Simulation summary

## cesium rubidium bromide (CsRb₂Br₃) (space group P-3m1, no. 164)
r²SCAN results
minimum optical phonon frequency ω_min at the Γ point (imaginary modes negative): 42.87 1/cm